| Formula | System | Theory | Zn–N(ligand ring) bond length (mean) [angstrom] | Mean zinc–oxygen distance for inner-sphere water ligands [angstrom] | Number of solute–outer water hydrogen bonds with the solute as donor | Number of H-bonds accepted from outer-shell waters |
|---|---|---|---|---|---|---|
| aqueous [Zn(C2H4N4)(H2O)5]²⁺ | octahedral, singlet, ligand bound by 1 ring N, protonated at ring N; ligand, in any protonation state: 3-amino-1,2,4-triazole | B3LYP-D4/C-PCM with 12 explicit outer waters | 2.089 | 2.162 | 10 | 1 |